formula	space group	system	theory	result
CaZr3C2N2	No. 166	(01-18) facet	r2SCAN	WF 3.24 eV
Zr3O3N2	No. 63	-	DD-r2SCANH with spin-orbit coupling	computed band gap Eg 4.65 eV